Calculated properties

Compound & Space group & Case & Functional & Result & experiment \\
\hline
Ga2TeSe & P3m1 & Ge substituting for Ga (site 4 of 4), 1 in 16 & PBE+D3(BJ) & lattice constant a 3.948 Å; lattice constant c 16.15 Å; mean distance from the doped site to its 4 nearest neighbours 2.665 Å; change in volume per atom 0.247 % & - \\
AlCNbTi & P-3m1 & - & LDA & lattice constant a 3.043 Å; lattice constant c 13.65 Å & - \\
rutile GeO2 & P42/mnm & Ag substituting for Ge, 12.5% Ag & GGA-PBE & lattice constant a 4.561 Å; lattice constant c 2.927 Å; mean distance from the doped site to its 6 nearest neighbours 2.043 Å; change in volume per atom 4.037 % & - \\
B20 CoSi & P2$_1$3 & point defect As$_\text{Si}$, 1 of 16 replaced & GGA-PBE & lattice constant a 4.444 Å; mean distance from the doped site to its 13 nearest neighbours 2.579 Å; change in volume per atom 0.998 % & - \\
GaIn$_3$Se$_3$Te & Cm & - & PBE+D3(BJ) & lattice constant a 16.88 Å; lattice constant b 4.028 Å; lattice constant c 6.992 Å; density 5.499 g/cm³; mean distance to the nearest neighbour 2.623 Å; β of the conventional cell 98.47 ° & - \\
BNbO4 & I41/amd & - & GGA-PBEsol & lattice constant a 6.220 Å; lattice constant c 5.477 Å; density 5.257 g/cm³; mean distance to the nearest neighbour 1.565 Å; mean distance from O to its nearest neighbour 1.470 Å & a = 6.214, c = 5.476 Å (zircon type), density = 5.27 g/cm³ (zircon type, X-ray density) \\
BiIn & P4/nmm & - & GGA-PBE & lattice constant a 4.978 Å; lattice constant c 5.010 Å; density 8.661 g/cm³; mean distance to the nearest neighbour 3.179 Å; shortest distance between two atoms 3.179 Å & a = 5.014, c = 4.784 Å (tetragonal) \\
Al$_3$In$_5$P$_2$Sb$_6$ & Pm & - & GGA-PBEsol & lattice constant a 8.812 Å; lattice constant b 4.389 Å; lattice constant c 12.36 Å & - \\
Al$_2$In & P-3m1 & - & GGA-PBE & lattice constant a 3.098 Å; lattice constant c 7.351 Å; density 4.587 g/cm³; mean distance to the nearest neighbour 2.910 Å; mean distance from In to its 12 nearest neighbours 3.122 Å & - \\
cubic perovskite potassium zinc fluoride & - & - & GGA-PBE & lattice constant a 4.132 Å; density 3.800 g/cm³; mean distance to the nearest neighbour 2.237 Å; mean distance from Zn to its 6 nearest neighbours 2.066 Å & a = 4.055 Å (cubic perovskite, X-ray diffraction), density = 4.024 g/cm³ (cubic perovskite, 295 K, X-ray density) \\
GaSbSe$_2$Te & Cm & - & PBE+D3(BJ) & lattice constant a 18.74 Å; lattice constant b 3.943 Å; lattice constant c 6.905 Å; density 6.255 g/cm³; mean distance to the nearest neighbour 2.722 Å; β of the conventional cell 96.83 ° & - \\
TiO2 & Fd-3m & F substituting for O, 6.25% F & GGA-PBE & lattice constant a 8.437 Å; mean distance from the doped site to its 2 nearest neighbours 1.953 Å; change in volume per atom 1.533 % & - \\
CGe$_2$Si$_2$Sn & Cm & - & r²SCAN & lattice constant a 16.66 Å; lattice constant b 3.733 Å; lattice constant c 7.606 Å; density 4.787 g/cm³; mean distance to the nearest neighbour 2.222 Å; β of the conventional cell 103.0 ° & - \\
Al$_3$AsB$_2$P$_4$ & R3m & - & r²SCAN & lattice constant a 3.636 Å; lattice constant c 45.68 Å & - \\
FISr & - & 2D slab & GGA-PBEsol & lattice constant a 4.177 Å; mean distance to the nearest neighbour 2.781 Å; height between the outermost atoms 5.970 Å; mean distance from Sr to its 4 nearest neighbours 2.482 Å & - \\
Cs$_2$Ni$_3$Se$_4$ & Fmmm & - & GGA-PBE & lattice constant a 6.259 Å; lattice constant b 10.67 Å; lattice constant c 15.36 Å; density 4.904 g/cm³; mean distance to the nearest neighbour 2.635 Å; mean distance from Ni to its 4 nearest neighbours 2.347 Å & - \\